* 4H-SiC, carbon vacancy, 4H polytype, charge +1, spin 1/2, on the quasi-cubic site of C, about Cs symmetry, nucleus: C with 4 Si at 1.86 to 1.89 Å, 3.74 Å from the atom with the most spin, mean of 2 alike: r²SCAN on HSE06 geometries (remark: in a test radical the isotropic part was over 25% off the all-electron value) ¹³C isotropic hyperfine parameter a_iso 15.8 MHz, ¹³C anisotropic hyperfine parameter b (A∥ = a + 2b) 2.49 MHz